First-principles data

At the HSE06 on r2SCAN geometries level, a Ga atom (with a share of the trapped electrons; neighbours O at 1.87, 1.94 and 1.95 Å; nearest metal Zn at 2.33 Å; 5.92 Å from the defect) at interstitial H (charge -1; as a hydroxyl; nearest metals Zn at 2.3 Å, Ga at 2.4 Å, Zn at 2.9 Å, Ga at 2.9 Å and Ga at 3.1 Å) in a-GaZnO (Ga:Zn = 2:1) (remark: such values missed their lab check; a learned potential made the glass; metals trap two of the electrons; includes a lasting rearrangement of the glass) shows a nuclear quadrupole coupling constant C_Q of ⁷¹Ga of -26.9 MHz and a quadrupole asymmetry parameter η of 0.16. According to r2SCAN with semicore states, a Ga atom (bonded to 4 O at 1.80 to 1.94 Å) (the higher in coupling of 2 such) in a-InGaO (In:Ga = 1:2) (quenched sample no. 3, free of defects) (remark: such values missed their lab check; a learned potential made the glass) has a nuclear quadrupole coupling constant C_Q of ⁷¹Ga of 24.6 MHz. At the HSE06 on r2SCAN geometries level, a Ga atom (bonded to 6 O; 3.66 Å from the defect) at an O vacancy (charge 0; the missing O was bonded to 3 Ga; nearest metals Ga at 1.4 Å, Ga at 1.6 Å, Ga at 2.0 Å, Ga at 2.8 Å and Zn at 3.1 Å) in a-GaZnO (Ga:Zn = 5:1) (remark: such values missed their lab check; a learned potential made the glass) shows a nuclear quadrupole coupling constant C_Q of ⁷¹Ga of 21.7 MHz. At the LAK on r2SCAN geometries level, a Ga atom (bonded to 5 O at 1.88 to 2.16 Å) in a-InGaZnO (In:Ga:Zn = 1:4:1) (quenched sample no. 5, free of defects) (remark: such values missed their lab check; a learned potential made the glass) shows a nuclear quadrupole coupling constant C_Q of ⁷¹Ga of -16.6 MHz. At the HSE06 on r2SCAN geometries level, a Ga atom (bonded to 5 O; 3.36 Å from the defect) at interstitial H (charge -1; as H on metal; nearest metals Ga at 1.5 Å, Ga at 2.2 Å, Ga at 2.6 Å, Ga at 3.2 Å and Ga at 3.3 Å) in amorphous In-Ga oxide (In:Ga = 1:5) (remark: such values missed their lab check; a learned potential made the glass; usually not the lowest form at this charge) shows a nuclear quadrupole coupling constant C_Q of ⁷¹Ga of 18.7 MHz. According to r2SCAN with semicore states, a Ga atom (bonded to 5 O at 1.87 to 2.05 Å) (the lower in coupling of 2 such) in amorphous Ga2O3 (defect-free, quenched sample 8) (remark: such values missed their lab check; a learned potential made the glass) has a nuclear quadrupole coupling constant C_Q of ⁷¹Ga of 10.0 MHz. At the LAK on r2SCAN geometries level, a Ga atom (bonded to 4 O; 3.46 Å from the defect) at an O vacancy (charge 0; the missing O was bonded to 2 Ga and 1 Zn; nearest metals Ga at 1.5 Å, Ga at 1.7 Å, Ga at 3.5 Å, Ga at 3.6 Å and Zn at 3.6 Å) in a-GaZnO (Ga:Zn = 1:1) (remark: such values missed their lab check; a learned potential made the glass; includes a lasting rearrangement of the glass) shows a nuclear quadrupole coupling constant C_Q of ⁷¹Ga of -21.9 MHz. At the LAK on r2SCAN geometries level, a Ga atom (bonded to 5 O; 3.98 Å from the defect) at an O vacancy holding one H (charge -1; as H on metal; the missing O was bonded to 2 In and 2 Ga; nearest metals Ga at 1.9 Å, In at 2.1 Å, In at 2.2 Å, Ga at 2.3 Å and Ga at 3.6 Å) in a-InGaO (In:Ga = 1:1) (remark: such values missed their lab check; a learned potential made the glass; metals trap two of the electrons, and in HSE06 such forms are almost never as stable as charge +1) shows a nuclear quadrupole coupling constant C_Q of ⁷¹Ga of 21.6 MHz.